First-principles data

r2SCAN run on low-density a-InGaZnO4 model with ρ = 5.53 g·cm⁻³, Ga atom (neighbours O at 1.81, 1.84, 1.87 and 1.90 Å; nearest metal Zn at 3.18 Å; 4.14 Å from the defect) at an O vacancy holding one H (charge 0; as H on metal; the missing O was bonded to 4 In; nearest metals In at 2.2 Å, In at 2.3 Å, In at 2.6 Å, In at 2.7 Å and Ga at 3.6 Å) (remark: a learned potential made the glass; this form is never the stable one in HSE06) finished: atomic s spin population ρs in the PAW sphere = 0.004 electrons, p-electron spin moment of the atom within its PAW sphere = 0.004 electrons, on-site d spin population (PAW sphere) = 0.001 electrons
r2SCAN run on a-InGaZnO (In:Ga:Zn = 3:2:1), O atom (neighbours Ga at 1.85 Å (which has 3 O), Zn at 2.00 Å (4 O), Zn at 2.03 Å (4 O), In at 2.34 Å (6 O); 2.34 Å from the defect) at an O vacancy with one H 3.3 Å away (charge 0; as H on metal; the missing O was bonded to 1 Ga and 3 Zn; the metals nearest to the vacant site are Ga at 1.7 Å, In at 1.9 Å, Zn at 2.2 Å, Ga at 3.3 Å and In at 3.8 Å) (remark: a learned potential made the glass; this form is never the stable one in HSE06) finished: atomic s spin population ρs in the PAW sphere = 0.006 electrons, p-electron spin moment of the atom within its PAW sphere = 0.082 electrons